Computed values

Calculations on the bismuth copper vanadium oxide Bi₄Cu₃V₂O₁₄ in P1̄, No. 2 with r²SCAN shifted to the HSE06 gap yield a n (λ = 589 nm, E at 20° to c) of 2.16, an index of refraction at 30° to the b-axis for a wavelength of 589 nm of 2.24 and a refractive index n at 18° from [100] (λ = 589 nm) of 2.32.

With r²SCAN, we obtain for the Li-Ca-Ag compound LiCa₄Ag₃ in Pmm2, No. 25 an electron population outside the atomic regions per formula unit of 0.31.

Calculations on the cesium calcium tantalum chloride Cs₂CaTa₆Cl₁₈ in R3̄, No. 148 with r²SCAN shifted to the HSE06 gap yield a long-wavelength index of refraction of 2.31, an optical permittivity ε_opt of 5.32, a real refractive index (589 nm) of 3.78, an optical birefringence (λ → ∞) of 0.004, a birefringence at 589 nm of 0.237 and a direct optical absorption onset E_onset at 1 μm⁻¹ of 1.99 eV.

Calculations on the Ti-Nb-Ni compound TiNbNi₂ in P4/mmm, No. 123 with r²SCAN yield a resistivity × MFP, worst axis of 20.9 ×10⁻¹⁶ Ω m².

With r²SCAN, we obtain for Sr₃PbC₄O₁₂ in R32, No. 155 a computed direct band gap with SOC of 3.77 eV.

Calculations on hexagonal RuZrP with r²SCAN yield a Fermi-level DOS projected onto Zr 4d orbitals (per eV per Zr atom) of 0.97, a Fermi-level DOS projected onto Ru 4d orbitals (per eV per Ru atom) of 0.94 and a Fermi-level DOS projected onto P 3p orbitals (per eV per P atom) of 0.21.

Calculations on RaHfB₂O₆ in R3̄c, No. 167 with r²SCAN yield a magnitude of the O quadrupole coupling constant of 3.53 MHz and a position of the highest-frequency peak in the oxygen NQR spectrum of 0.947 MHz.

Calculations on the Ag-Ga compound Ag₂Ga in Cmcm, No. 63 with r²SCAN yield an atomic volume of 17 Å3/atom.

With r²SCAN+rVV10, we obtain for WNb₂Se₄S₂ in R3m, No. 160 a bulk modulus of 51 GPa.

Calculations on Mn(C₃H₆O)₂(SCN)₂ in P1̄, No. 2 with r²SCAN+rVV10 yield a bulk modulus of 13 GPa.

With r²SCAN+rVV10, we obtain for Ra2HfSe4 in I4/mmm a me* of 0.25 mₑ.

Calculations on Ca2FeO3Cl in P4/nmm with r²SCAN+U yield a principal EFG component Vzz at the Fe site of 4.87 ×10²¹ V/m², a Fe-site field-gradient asymmetry parameter of 0.00, a principal EFG component Vzz at the Cl site of -0.48 ×10²¹ V/m², a Cl-site field-gradient asymmetry parameter of 0.00, a magnitude of the Cl quadrupole coupling constant of 0.958 MHz and a position of the highest-frequency peak in the chlorine NQR spectrum of 0.479 MHz.

With r²SCAN, we obtain for the yttrium beryllium chromium sulfide Y₃BeCrS₇ in P6₃, No. 173 a ΔHf of -1.9 eV atom⁻¹.

With r²SCAN, we obtain for Y₃N₂S in P3̄m1, No. 164 a percentage of solar radiation absorbed by an opaque slab of 55 %, a visible light transmission (VLT) through a 10 nm film of 86 %, a width of the photon-energy range with hyperbolic dispersion of 0.44 eV and an average imaginary part of the interband relative permittivity (800–2500 nm) of 9.6.

Calculations on La6Ga11TaO28 in C2 with HSE yield a bandgap calculated with spin–orbit coupling (SOC) of 5.30 eV.

Calculations on the Sr-Ni compound Sr₂Ni₁₇ in R3̄m, No. 166 with r²SCAN yield a saturation magnetisation μ_0M_s of 0.49 T and a spin polarisation P(EF) of -69 %.